Computed values

Ba2TiRuO6 (I4/mmm) was studied in PBEsol, where its DOS within ~0.4 eV of E$_F$ equals 0.307 states/eV per atom, its spin polarization near the Fermi level equals -39.47 % and its maximum atom-resolved spin moment equals 1.140 μB.
CaZrO$_3$(010) (Cmcm) (20.7 Å film) was studied in HSE06, where its surface energy equals 1.60 J/m^2.
A neutral Sc-on-Sb antisite (site 1 of 2) in Sc4Sb2PS (P2/m) (32-atom cell) was studied in OFR2, where its DOS within ~0.4 eV of E$_F$ equals 0.548 states/eV per atom.
Within PET-OMat-S (machine-learned potential), In$_3$WO$_3$F$_3$ (R3) is found to have an average volume per atom of 18.6 Å3/atom.
Ba$_2$MgS$_2$I$_2$ (I4/mmm) was studied in r2SCAN0, where its theoretical widest band gap in the vicinity of the Fermi level equals 4.278 eV and its theoretical HOMO-LUMO gap equals 4.278 eV.
Within HSE06, the $\mathrm{v_{Nb}}^{0}$ defect in Ta$_5$NbN$_3$ (R3) (36-atom cell, from the pure elements) (remark: doubtful: it includes the strain energy of another functional's geometry) is found to have a defect formation energy of 2.31 eV.
The (11-20) surface of anti-CdCl2-type Cs2O (R-3m) (8.3 Å film) was studied in LDA (remark: doubtful: it includes the strain energy of another functional's geometry), where its surface energy equals 0.25 J/m^2.
Within rVV10, In$_3$Al$_3$As$_4$Sb$_2$ (P2) is found to have a theoretical widest band gap in the vicinity of the Fermi level of 0.305 eV and a theoretical HOMO-LUMO gap of 0.305 eV.
Within PET-OMat-S (machine-learned potential), Mn substituting for Mg (site 3 of 3) in Mg5Ag6Al (C2/m) (1 in 10) is found to have a substitution energy E$_{sub}$ of 1.07 eV.
Within SevenNet-0 (machine-learned potential), the $\mathrm{O_{F}}$ defect in RbF$_2$ (I4/mmm) (1 in 16) is found to have a substitution energy E$_{sub}$ of 1.73 eV.
Within HSE06, a neutral P-on-Cu antisite in Zr4CuP (P4/mcc) (24-atom cell, from the pure elements) (remark: doubtful: it includes the strain energy of another functional's geometry) is found to have a defect formation energy of -3.79 eV.
Within r2SCAN+D3(BJ), Sb substituting for Zn (next to 4 Te) in Zn5STe4 (Cm) (1 in 25) (remark: doubtful: it includes the strain energy of another functional's geometry) is found to have a substitution energy E$_{sub}$ of 2.99 eV.